Computed values

We ran HSE on CaPb7Ti8O24 (space group Pm-3m) and found that its calculated band gap with spin-orbit coupling is 2.66 eV, its density is 7.82 g/cm³ and its energy above competing phases is 49 meV/atom.

We ran HSE on Ba₂Ti₁₁O₂₄ (space group P-1) and found that its calculated band gap with spin-orbit coupling is 4.24 eV, its density is 4.44 g/cm³ and its energy above competing phases is 54 meV/atom.